Computed values

When monoclinic BHN (Cm, monoclinic) is calculated with r²SCAN+rVV10, the ΔE_f is -0.84 eV per atom.